Simulation summary

Task: estimate the ωB97X-D3(BJ) result for gaseous TeO⁺ (doublet, cation of: tellurium monoxide).
Answer: Te-O distance 1.746 Å